Computed values

Within DFT-PBEsol, neutral interstitial selenium in cubic Cr$_2$GaSe$_4$ (space group Fd$\bar{3}$m) (28-atom supercell) is found to have a largest displacement magnitude among host-lattice atoms of 1.315 angstrom.
A neutral missing copper atom in hexagonal Ta$_4$Cu$_3$ (space group P6/mmm) (28-atom supercell) was studied in DFT (r2SCAN), where its largest displacement magnitude among host-lattice atoms equals 0.048 angstrom.